Calculated properties

pristine Ru(0001), reaction Ru(acac)2(CO)2 → Ru(acac)(CO)2* + acac* (Ru(acac)2(CO)2 = bis(acetylacetonato)dicarbonylruthenium) at a full inhibitor layer of acetic acid (bound by AcOH → C2H3O2* + ½ H2; 7.6 per nm²), less one molecule per cell,, slab cell with a surface area of 1.57 nm² by optB88-vdW//r2SCAN+rVV10 (remark: not checked against measurements; a surface atom is drawn up, over an unknown barrier; from a constrained structure, not a true saddle; its electronic state is in doubt) -> apparent barrier (transition state vs. separated reactants) 4.50 eV, surface reaction barrier starting from the adsorbed state 5.60 eV, increase in TS energy caused by the inhibitor, relative to the uninhibited surface, each at its best site 7.11 eV